Compound  System  Theory  Remark  Shortest bond length Rh-Rh [Å]  Longest bond length Rh-Rh [Å]  Bond length Rh-Si (to the adsorbate) [Å]
pristine Rh(111)  surface Rh atom (bonded to 9 Rh, and to Si of the adsorbate; 0.1 Å above the adsorbate-free surface's top heavy atom) beside intact adsorbed SiH2, coverage 1.01 per nm²  r²SCAN+rVV10  partly dissociated, with a bond stretched by over 18%; at best metastable, as a reacted form is lower  2.64  2.77  2.28